Compound, System, Theory, Remark, Result
InGaZnO4 quenched into the amorphous state at 270 K ps⁻¹, "O vacancy (charge +1; the missing O was bonded to 1 In, 1 Ga and 2 Zn; nearest metals Ga at 1.8 Å, Zn at 2.1 Å, In at 2.3 Å, Zn at 2.7 Å and Ga at 3.5 Å)", HSE06 on r2SCAN geometries, not checked against measurements; a learned potential made the glass; it may ionize in a larger cell; this form is never the stable one in HSE06, "rms width of the whole ESR spectrum from In, Ga and H hyperfine coupling 45.6 mT; second-moment width √M2 of the full In, Ga and H ESR hyperfine envelope omitting the nucleus with the largest share of M2 18.0 mT; PR_spin (fraction of cell, ≈170 atoms) 0.050"
a-GaZnO (Ga:Zn = 1:5), "O vacancy (charge +1; the missing O was bonded to 1 Ga and 2 Zn; nearest metals Ga at 1.7 Å, Zn at 1.9 Å, Zn at 2.3 Å, Zn at 3.3 Å and Zn at 3.6 Å)", r2SCAN meta-GGA, not checked against measurements; a learned potential made the glass; the structure isn't a minimum in HSE06; this form is never the stable one in HSE06, "rms width of the whole ESR spectrum from In, Ga and H hyperfine coupling 69.2 mT; second-moment width √M2 of the full In, Ga and H ESR hyperfine envelope omitting the nucleus with the largest share of M2 0.6 mT; PR_spin (fraction of cell, ≈150 atoms) 0.046"
Ga2O3 in the amorphous phase, O vacancy (charge +1), r2SCAN meta-GGA, not checked against measurements; a learned potential made the glass; such forms are almost never the stable ones; some sites may ionize in a larger cell; some sites aren't minima in HSE06, "rms width of the whole ESR spectrum from In, Ga and H hyperfine splittings (mean of 35 sites) 110.6 mT; square root of the second central moment of the full In, Ga and H EPR hyperfine pattern, minimum over 35 sites 55.1 mT; rms width of the whole ESR spectrum from In, Ga and H hyperfine splittings (largest of 35 sites) 208.1 mT; 1σ spread over 35 sites in the rms width of the full EPR spectrum due to In, Ga and H hyperfine splittings 37.7 mT"
amorphous In-Ga oxide (In:Ga = 1:1), "O vacancy (charge +1; the missing O was bonded to 1 In and 2 Ga; nearest metals Ga at 1.7 Å, Ga at 1.8 Å, In at 2.5 Å, In at 3.5 Å and In at 3.8 Å)", HSE06 on r2SCAN geometries, not checked against measurements; a learned potential made the glass; this form is never the stable one in HSE06, "rms width of the whole ESR spectrum from In, Ga and H hyperfine coupling 61.3 mT; second-moment width √M2 of the full In, Ga and H ESR hyperfine envelope omitting the nucleus with the largest share of M2 27.0 mT; PR_spin (fraction of cell, ≈180 atoms) 0.039"